Calculated properties

Within DFT-PBEsol, B2 AuLu(110) (12.3 Å film) is found to have an E_surf of 1.19 J/m2.
ThSi2-type barium digermanide(110) in I41/amd (6.7 Å film) was studied in PW91 (remark: doubtful: it includes the strain energy of another functional's geometry), where its E_surf equals 0.47 J/m2.
The (0001) surface of WSn2 in P6222 (7.5 Å film) was studied in DFT-PBEsol, where its E_surf equals 1.24 J/m2.
The (11-20) surface of CSi7 in R3m (7.3 Å film) was studied in DFT-PBEsol, where its E_surf equals 1.13 J/m2.